With r2SCAN, we obtain for the (01-12) surface plane of lithium hexahydroaluminate (No. 148) a surface energy of 0.47 J m-2.
Calculations on CdGaSbTe (No. 160) with r²SCAN+rVV10 yield a mass density of 5.72 g/cm³, a decomposition energy (negative if stable) of 42 meV atom⁻¹ and an E_coh of 2.73 eV atom⁻¹.
With r2SCAN, we obtain for the (100) surface plane of FeRhS4 (No. 14) a surface energy of 0.56 J m-2.
With r2SCAN, we obtain for Y3Ni6Al2 (No. 229) a calculated electronic band gap of 0.00 eV.